Calculated properties

WC predicts that hexagonal BaAlBO$_{3}$F$_{2}$ [P-62c] (uniaxial strain ε = +1.5% along [0001]) has a m$_{e}$* of 0.45 mₑ.